monoclinic HfO2, (C_O + Ta_Hf) complex, charge 0, spin 1/2, on the O site with 4 Hf at a mean 2.20 Å, about C1 symmetry, nucleus: O with 3 Hf at 2.04 to 2.15 Å, 2.9 Å from the atom with the most spin by HSE06 (remark: this charge is never the stable one) → isotropic ¹⁷O hyperfine coupling a -8.65 MHz, axial ¹⁷O hyperfine coupling b (A∥ = a + 2b) -4.17 MHz, quadrupole coupling eQVzz/h of ¹⁷O -0.69 MHz, field-gradient asymmetry η 0.48, net spin on the atom (in its Voronoi cell) 0.028 electrons, net s spin on the atom (in its PAW sphere) 0.001 electrons
θ-Al2O3 in C2/m, (H_i + H_i) complex, charge -1, spin 1/2, about C1 symmetry, nucleus: O with 3 Al at 1.76 to 1.83 Å, 2.53 Å from the atom with the most spin by PBEsol on HSE06 geometries (remark: this charge is never the stable one) → isotropic ¹⁷O hyperfine coupling a -31.6 MHz, axial ¹⁷O hyperfine coupling b (A∥ = a + 2b) -6.49 MHz, quadrupole coupling eQVzz/h of ¹⁷O 3.39 MHz, net spin on the atom (in its Voronoi cell) 0.041 electrons
monoclinic ZrO2 in P2_1/c, point defect Pd_Zr, charge +2, spin 1, about C1 symmetry, nucleus: O with 3 Zr at 2.03 to 2.22 Å, 2.72 Å from the atom with the most spin by HSE06 (remark: a lower, rearranged state exists) → isotropic ¹⁷O hyperfine coupling a -5.43 MHz, axial ¹⁷O hyperfine coupling b (A∥ = a + 2b) -4.80 MHz, quadrupole coupling eQVzz/h of ¹⁷O -1.39 MHz, field-gradient asymmetry η 0.77, net spin on the atom (in its Voronoi cell) 0.058 electrons, net s spin on the atom (in its PAW sphere) 0.002 electrons